TASK predicts that a neutral neptunium vacancy in cubic Al₂Np (Fd-3m, cubic) (24 atoms per supercell) (remark: doubtful: the cells may be in different spin or electronic states, so their differences needn't come from the stated change) has an electronic DOS in a window of about ±0.4 eV centered on the Fermi energy of 0.890 states/eV per atom, a spin polarization ratio near the Fermi energy of 59.76 %, a total spin moment per cell of 31.76 μ_B and a largest atomic spin magnetic moment of 4.190 μ_B.

hybrid DFT (HSE06) predicts that a neutral palladium vacancy (next to 4 Ge, 4 Ni, 4 Pd and 1 Si) in tetragonal Ni₂Pd₂GeSi (P4mm, tetragonal) (24 atoms per supercell) has an electronic DOS in a window of about ±0.4 eV centered on the Fermi energy of 0.176 states/eV per atom.

DFT (r2SCAN) predicts that S substituting for O (4-fold site) in GdNiO3 (Pnma) (1 in 24) has an electronic DOS in a window of about ±0.4 eV centered on the Fermi energy of 0.132 states/eV per atom, a spin polarization ratio near the Fermi energy of 95.12 % and a largest atomic spin magnetic moment of 6.933 μ_B.

r2SCAN+rVV10 gives orthorhombic RuCaO₃ (Pnma, orthorhombic) an electronic DOS in a window of about ±0.4 eV centered on the Fermi energy of 0.325 states/eV per atom, a spin polarization ratio near the Fermi energy of -93.64 % and a largest atomic spin magnetic moment of 1.262 μ_B.

SCAN+rVV10 gives a neutral interstitial boron atom in tetragonal MoTiBa₂O₆ (I4/mmm, tetragonal) (30 atoms per supercell) an electronic DOS in a window of about ±0.4 eV centered on the Fermi energy of 0.413 states/eV per atom.

DFT (r2SCAN) gives tetragonal Ir₄MgSr₂Sb₃ (P-4m2, tetragonal) an electronic DOS in a window of about ±0.4 eV centered on the Fermi energy of 0.483 states/eV per atom.

r2SCAN-L gives a tantalum dopant on a zirconium site (12-fold site) in tetragonal Zr₅Te₄ (I4/m, tetragonal) (10% Ta doping) an electronic DOS in a window of about ±0.4 eV centered on the Fermi energy of 0.581 states/eV per atom.

hybrid DFT (HSE06) gives tetragonal Ga₄RhLaSiGe (P4mm, tetragonal) an electronic DOS in a window of about ±0.4 eV centered on the Fermi energy of 0.265 states/eV per atom, an arithmetic mean of the Voigt and Reuss shear moduli of 37.65 GPa, an E_VRH of 100.0 GPa, a frequency of the highest optical mode at Γ in the computed cell of 383.9 1/cm, a mixing enthalpy with respect to P4/mmm LaRhGa₄Si₂ and P4/mmm LaRhGa₄Ge₂ of -0.370 meV per atom and a Hill-averaged Poisson ratio of 0.328.

DFT (r2SCAN) gives orthorhombic NbHf₂VO₈ (Cmm2, orthorhombic) an electronic DOS in a window of about ±0.4 eV centered on the Fermi energy of 0.096 states/eV per atom, a spin polarization ratio near the Fermi energy of 97.30 % and a largest atomic spin magnetic moment of 1.777 μ_B.

DFT-PBEsol predicts that a neutral hafnium vacancy in rhombohedral Nb₂Ta₂HfC₅ (R-3m, rhombohedral) (40 atoms per supercell) has an electronic DOS in a window of about ±0.4 eV centered on the Fermi energy of 0.318 states/eV per atom.

DFT-PBEsol gives a neutral Sc vacancy in Sc2ZrCoCu2Al3 (Amm2) (36-atom cell) an electronic DOS in a window of about ±0.4 eV centered on the Fermi energy of 0.855 states/eV per atom.

hybrid DFT (HSE06) gives a neutral magnesium vacancy (site 2 of 3) in tetragonal Al₂Mg₆Sr (P4/mmm, tetragonal) (72 atoms per supercell) an electronic DOS in a window of about ±0.4 eV centered on the Fermi energy of 0.397 states/eV per atom.

DFT (r2SCAN) predicts that Sn6Te3SeS4 (P1) has an electronic DOS in a window of about ±0.4 eV centered on the Fermi energy of 0.345 states/eV per atom.

AM05 predicts that a neutral Nb vacancy in NbCrN (P4/nmm) (24-atom cell) has an electronic DOS in a window of about ±0.4 eV centered on the Fermi energy of 0.461 states/eV per atom.

DFT-PBEsol predicts that Sc substituting for Zr in CaY2ZrP4 (P2/m) (1 in 4) has an electronic DOS in a window of about ±0.4 eV centered on the Fermi energy of 0.223 states/eV per atom.

DFT-PBEsol predicts that Ba2Sr6Mg (Immm) has an electronic DOS in a window of about ±0.4 eV centered on the Fermi energy of 1.234 states/eV per atom and a mixing enthalpy with respect to I4/mmm Ba₈Mg and I4/mmm Sr₈Mg of 3.845 meV per atom.

DFT (LDA) predicts that a neutral Rh vacancy in TiRh2Al8 (Immm) (33-atom cell) has an electronic DOS in a window of about ±0.4 eV centered on the Fermi energy of 0.358 states/eV per atom.

DFT (LDA) gives hexagonal PdNbGe (P-62m, hexagonal) (remark: doubtful: the average over energy may be far from the value at the Fermi level itself, and can even change the other way) an electronic DOS in a window of about ±0.4 eV centered on the Fermi energy of 0.730 states/eV per atom.

DFT (r2SCAN) predicts that a neutral interstitial oxygen atom in trigonal GaBa₆Sb₂ (P31m, trigonal) (27 atoms per supercell) has an electronic DOS in a window of about ±0.4 eV centered on the Fermi energy of 0.665 states/eV per atom.

vdW-DF2 predicts that trigonal AgTeF₆ (P-31c, trigonal) has an electronic DOS in a window of about ±0.4 eV centered on the Fermi energy of 0.195 states/eV per atom.

DFT (r2SCAN) gives Zn substituting for Ga in Cr6GaGe (Pm-3) (1 in 4) an electronic DOS in a window of about ±0.4 eV centered on the Fermi energy of 0.689 states/eV per atom.

DFT (LDA) predicts that a neutral C interstitial in CaRhN (P42/mmc) (24-atom cell) has an electronic DOS in a window of about ±0.4 eV centered on the Fermi energy of 0.422 states/eV per atom.

DFT (r2SCAN) predicts that Mg substituting for Ag in Pt6AgIn (P4/mmm) (1 in 4) has an electronic DOS in a window of about ±0.4 eV centered on the Fermi energy of 0.780 states/eV per atom.

LAK gives hexagonal MoWTa₂Se₈ (P-6m2, hexagonal) an electronic DOS in a window of about ±0.4 eV centered on the Fermi energy of 0.340 states/eV per atom.